Calculated properties

Crystal; Symmetry; Case; experimental value; Functional; Remark; Result
tetragonal YIr2Si2; I4/mmm; -; -; r²SCAN+SOC; -; electronic density of states near the Fermi level (within about 0.4 eV) 0.296 states/eV per atom
hexagonal MgYTl; P-62m; Al_Mg, 11.1% Al; -; r²SCAN; doubtful; electronic density of states near the Fermi level (within about 0.4 eV) 0.316 states/eV per atom
orthorhombic ZnAuGe2; Pmn2_1; -; -; r²SCAN; doubtful: it includes the strain energy of another functional's geometry; E_f 0.21 eV atom⁻¹
tetragonal CuBiOTe(100); P4/nmm; 8.0 Å film; -; PBE+rVV10L; -; IP 3.78 eV
tetragonal zirconium(IV) oxide (ZrO2); P4_2/nmc; (100) facet, 21.7 Å film; ZrO2 (tetragonal, P42/nmc): mean surface energy = 0.9 J/m² (nanostructure, surface enthalpy, nanocrystalline samples, area from XRD crystallite size, oxide melt solution calorimetry); r²SCAN; -; surface energy γ 1.35 J/m2
tetragonal RuPdZnPb; P4mm; Zn_Pb^0, 32-atom cell, from the pure elements; -; r²SCAN; doubtful: it includes the strain energy of another functional's geometry; defect formation enthalpy ΔH_f -1.05 eV
vacancy-ordered double perovskite cesium hexachlorotungstate(IV); -; (111) facet, 18.3 Å film; -; GGA-PBE; -; "average distance from each atom to its closest neighbor 2.682 Å; geometric slab thickness excluding atomic radii 15.03 Å; shortest interatomic contact 2.386 Å"
layered hexagonal AlN; P63/mmc; (10-10) surface, 17.2 Å film; -; GGA-PBE; -; surface energy γ 1.86 J/m2